First-principles data

Ba2Sn [Fm-3m, No. 225], interstitial Ba diffusion, ion charge: 2, path: the easiest; r²SCAN on a learned potential's paths; migration energy 0.39 eV
CsErZnSe3 [Cmcm, No. 63], Zr incorporated on the Er sublattice; HSE06 hybrid DFT (remark: 4f levels left out); (+1/0) charge transition level above the VBM 1.99 eV; (+1/0) charge transition level below the CBM 1.05 eV; (0/−1) charge transition level above the VBM 2.92 eV; (0/−1) charge transition level below the CBM 0.12 eV
Bi2OS2 [C2/m], (100) surface, ending in S over Bi, from the bulk band edges; HSE06 hybrid DFT; electron affinity χ 3.65 eV
θ-Ni2Si (0001) surface, terminated by NiSi over Ni; r2SCAN meta-GGA; vacuum work function 4.46 eV; vs experiment: Ni2Si (Pnma): work function = 4.94 eV
CaB4O7 [Pmn21], Be on B's site, site 4b at 0.25 0.82 0.02; r²SCAN with HSE06 band edges (remark: further charges may be stable); number of unpaired electrons (q = 0) 1; number of unpaired electrons (q = -1) 0.00
hexagonal La2O3 [P-3m1, No. 164], La vacancy paired with F incorporated on the O sublattice; HSE06 hybrid DFT (remark: the host may rearrange around F_O–v_La(+1); F_O–v_La can rearrange into a lower defect); magnetic moment (q = +1) 1 μB
Te2SO7 [Pmn21, No. 31], Ta incorporated on the Te sublattice, under the most favorable growth conditions for the defect; r²SCAN+rVV10 with HSE06 band edges (remark: further charges may be stable; The perfect crystal gains by a distortion that a defect or a carrier set off in another calculation, so it is probably unstable at 0 K, and these numbers are for the undistorted form); formation energy E_f of the defect with charge +1 for a Fermi level at the top of the valence band -1.75 eV
sarabauite CaSb10O10S6, Li incorporated on the Ca sublattice, under the most favorable growth conditions for the defect; r²SCAN with HSE06 band edges (remark: further charges may be stable; The perfect crystal gains by a distortion that a defect or a carrier set off in another calculation, so it is probably unstable at 0 K, and these numbers are for the undistorted form); ΔHf (EF = E_VBM + Eg/2) 0.58 eV
SrIrO4 [C2/c, No. 15], neutral O vacancy, Wyckoff position 8f (0.22, 0.33, 0.15), in the O-rich limit; r2SCAN meta-GGA; formation energy without structural relaxation 3.07 eV; change in net magnetic moment 2 μB
α-Si3N4 [P31c], Mg on Si's site, site 6c at 0.09 0.83 0.29; HSE06 hybrid DFT (remark: further charges may be stable); ZPL (e⁻ capture at q = -1) 4.62 eV; E_rel (e⁻ capture at q = -1) 0.87 eV; ⟨ħω⟩ (e⁻ capture, initial q = -1) 94 meV; lower limit of the Huang-Rhys parameter for electron capture at q = -1 9.3; classical nonradiative multiphonon (NMP) barrier for electron capture in charge state -1 4.01 eV; luminescence band maximum for radiative capture of an electron by the defect with charge -1 3.75 eV
W0.381Sn0.619S2 [P-3m1, No. 164], chemically disordered alloy; r²SCAN+rVV10; mean magnitude of ms(W) inside atomic spheres 0.26 μB
Cs(UO2)2(C2O4)2(OH)·H2O [P21/m, No. 11]; r2SCAN meta-GGA; E_hull 52 meV/atom; cohesive energy Ec 5.64 eV per atom; density 4.07 g/cm³; heat of formation with spin-orbit effects included -1.947 eV per atom